Simulation summary

revTPSS predicts that orthorhombic FeCaOS [Cmc2₁, #36] (under 2 GPa pressure) has a magnetic moment of 0.00 μ_B/atom.